At the HSE06@PBE level, ferroelectric NbLiO3 (R3c) (relaxed from the Cc phase) shows a computed E_gap of 5.45 eV. As measured, it has an optical gap of 3.8 eV (single crystal, onset of fundamental absorption, approximate).